When cubic Ag6SbAsO8 (No. 195) is calculated with SevenNet-0 (machine-learned potential), the transverse elastic wave velocity in the polycrystal is 1.255 km/s and the elastic Debye temperature θD is 170.1 K.